formula; symmetry; functional; remark; result
BaYMg4; F-43m; r2SCAN; metallic, and in good metals electrons carry most of the heat; "ratio of bulk modulus to shear modulus 1.55; longitudinal sound velocity 4.42 km s⁻¹; transverse speed of sound 2.60 km s⁻¹; average elastic wave velocity vm 2.89 km s⁻¹; Debye temperature θD 278 K; minimum lattice thermal conductivity κ_min 0.56 W/(m·K)"
C15H13BrCl2N2O3; P-1; r²SCAN+rVV10; -; "mean Bader basin volume V_Bader of C 9.0 Å³; mean Bader basin volume V_Bader of H 5.4 Å³; mean Bader basin volume V_Bader of O 17.0 Å³; mean Bader basin volume V_Bader of N 13.8 Å³; mean Bader basin volume V_Bader of Br 35.9 Å³; mean Bader basin volume V_Bader of Cl 28.0 Å³"
Rh2IrPt; R-3m; r2SCAN; -; "mean Bader basin volume V_Bader of Rh 13.5 Å³; mean Bader basin volume V_Bader of Ir 14.5 Å³; mean Bader basin volume V_Bader of Pt 15.5 Å³"
CrMgSiO5; C2/c; r²SCAN+U; -; "electron effective mass along a direction 6° from [001] 0.54 m0; CB effective mass me* at 6° from the a* direction 1.4 m0"
Ni2S; C2/c; r2SCAN; -; formation energy from the elements -0.28 eV per atom
Ti3HfN2; Amm2; r2SCAN; -; "interband contribution to ε2 at 3 eV 13; interband contribution to ε2 at 5 eV 9.1"
PtPd8Nb2; C2/m; r2SCAN; -; incompressibility 206 GPa
BiSnBa2Sb; Pmmn; r²SCAN+rVV10; -; "dNN(Sn–Sb) 2.94 angstrom; dNN(Sn–Bi) 3.10 angstrom; dNN(Ba–Sb) 3.62 angstrom"